Calculations on InNbC2 [P63mc] (biaxial ε∥ = -3%, (0001) plane) with PBEsol yield an orientationally averaged effective hole mass (harmonic average) of 1.079 m_0, a strain energy of 24.77 meV/atom and a ⟨σ∥⟩ (tension positive) of -8.806 GPa. Calculations on RbKNb2O6 [P4/mmm] (-1.6% uniaxial strain parallel to [001]) with r2SCAN (remark: doubtful) yield an orientationally averaged effective hole mass (harmonic average) of 1.461 m_0.